Computed values

amorphous SiO₂ surface carrying 4.1 × 10¹⁴ OH/cm², band of the O-H stretch of weakly hydrogen-bonded OH bonded to Hf and Si (one mode per cell) at the reacting site before the step (O)2HfCl2* + H2O → (O)2HfCl(OH)* + HCl (earlier: HfCl4 binds at O-H and loses Cl as HCl, then the grafted group loses Cl as HCl to another O-H), simulation cell of 1.5 nm² by r2SCAN+rVV10 (remark: not checked against measurements; one small patch, and a learned potential made the glass) -> surface-normal component of the infrared intensity per cell 29 km/mol